Formula & Symmetry & Functional & Result \\
\hline
monoclinic Ti₂GaAl₆ & C2/m, monoclinic & r2SCAN meta-GGA & Al 3p electron count per atom (filled states) 2.2; centroid of the occupied Al 3p PDOS (EF = 0) -3.93 eV \\
hexagonal PuMnGe & P6₃/mmc, hexagonal & r2SCAN meta-GGA & Ge 4s electron count per atom (filled states) 1.2; centroid of the occupied Ge 4s PDOS (EF = 0) -8.89 eV; Ge 4p electron count per atom (filled states) 2.9; centroid of the occupied Ge 4p PDOS (EF = 0) -2.77 eV \\
Fr2Li3GaO4 & Ibam & r2SCAN meta-GGA & Ga 4s electron count per atom (filled states) 0.5; Ga 4s-band center vs. VBM (occupied states) -4.24 eV; Ga 4p electron count per atom (filled states) 0.9; Ga 4p-band center vs. VBM (occupied states) -2.40 eV; O 2p electron count per atom (filled states) 5.3; O 2p-band center vs. VBM (occupied states) -1.07 eV \\
orthorhombic La₂Pt₃Cu & Fmmm, orthorhombic & r2SCAN meta-GGA & Cu 3d electron count per atom (filled states) 9.7; centroid of the occupied Cu 3d PDOS (EF = 0) -2.90 eV \\
MgRh6SiP3 & P-6m2 & r2SCAN meta-GGA & Rh 4d electron count per atom (filled states) 8.3; centroid of the occupied Rh 4d PDOS (EF = 0) -3.29 eV; Si 3p electron count per atom (filled states) 2.7; centroid of the occupied Si 3p PDOS (EF = 0) -4.92 eV; P 3p electron count per atom (filled states) 3.5; centroid of the occupied P 3p PDOS (EF = 0) -5.29 eV \\
Sr2Pt4AuAs3 & P-4m2 & r2SCAN meta-GGA & As 4p electron count per atom (filled states) 3.7; centroid of the occupied As 4p PDOS (EF = 0) -4.35 eV \\
orthorhombic Fe₃Te₂Se & Cmm2, orthorhombic & r²SCAN+rVV10 & Fe 3d electron count per atom (filled states) 6.6; Fe 3d-band center vs. VBM (occupied states) -3.25 eV; Te 5s electron count per atom (filled states) 1.9; Te 5s-band center vs. VBM (occupied states) -11.86 eV; Te 5p electron count per atom (filled states) 4.5; Te 5p-band center vs. VBM (occupied states) -3.41 eV \\
tetragonal Pd₁₅CuZn₄ & P4/mmm, tetragonal & r2SCAN meta-GGA & Pd 4d electron count per atom (filled states) 9.4; centroid of the occupied Pd 4d PDOS (EF = 0) -2.65 eV; Cu 3d electron count per atom (filled states) 9.7; centroid of the occupied Cu 3d PDOS (EF = 0) -2.19 eV; Zn 3d electron count per atom (filled states) 10; centroid of the occupied Zn 3d PDOS (EF = 0) -7.02 eV \\
monoclinic RaWF₆ & C2/m, monoclinic & r²SCAN+U & W 5d electron count per atom (filled states) 3.3; W 5d-band center vs. VBM (occupied states) -3.90 eV; F 2p electron count per atom (filled states) 5.6; F 2p-band center vs. VBM (occupied states) -4.84 eV \\
tetragonal ordered Sr₀.₅Ca₀.₅Pd & P4/mmm, tetragonal & r2SCAN meta-GGA & Pd 4d electron count per atom (filled states) 9.7; centroid of the occupied Pd 4d PDOS (EF = 0) -2.46 eV \\
rhombohedral Y₃MgIn₄Te₈ & R3̄m, rhombohedral & r²SCAN+rVV10 & Y 4d electron count per atom (filled states) 1.9; In 5s electron count per atom (filled states) 1.8; centroid of the occupied In 5s PDOS (EF = 0) -3.44 eV; In 5p electron count per atom (filled states) 1.2; Te 5s electron count per atom (filled states) 1.7; centroid of the occupied Te 5s PDOS (EF = 0) -11.01 eV \\
monoclinic Sr₆Sc₂Al₄O₁₅ & C2, monoclinic & r2SCAN meta-GGA & Sc 3d electron count per atom (filled states) 1.2; Sc 3d-band center vs. VBM (occupied states) -2.32 eV; Al 3p electron count per atom (filled states) 0.7; Al 3p-band center vs. VBM (occupied states) -2.57 eV; O 2p electron count per atom (filled states) 5.2; O 2p-band center vs. VBM (occupied states) -1.60 eV \\
monoclinic Na₂CeBiSe₄ & P2/m, monoclinic & r²SCAN+rVV10 & Se 4p electron count per atom (filled states) 4.8; Se 4p-band center vs. VBM (occupied states) -2.86 eV \\
monoclinic BaMg₃Al₂ & C2/m, monoclinic & r2SCAN meta-GGA & Ba 5p electron count per atom (filled states) 6.0; centroid of the occupied Ba 5p PDOS (EF = 0) -13.66 eV; Al 3p electron count per atom (filled states) 3.4; centroid of the occupied Al 3p PDOS (EF = 0) -1.57 eV \\
HgCdAt4 & P-4m2 & r²SCAN+rVV10 & Hg 5d electron count per atom (filled states) 10; Hg 5d-band center vs. VBM (occupied states) -6.45 eV; Cd 4d electron count per atom (filled states) 10; Cd 4d-band center vs. VBM (occupied states) -8.32 eV; At 6p electron count per atom (filled states) 5.4; At 6p-band center vs. VBM (occupied states) -1.68 eV \\
orthorhombic Mg₆CoGa₂ & Imm2, orthorhombic & r2SCAN meta-GGA & Co 3d electron count per atom (filled states) 8.1; centroid of the occupied Co 3d PDOS (EF = 0) -1.84 eV; Ga 4s electron count per atom (filled states) 1.6; centroid of the occupied Ga 4s PDOS (EF = 0) -6.08 eV; Ga 4p electron count per atom (filled states) 3.3; centroid of the occupied Ga 4p PDOS (EF = 0) -2.61 eV \\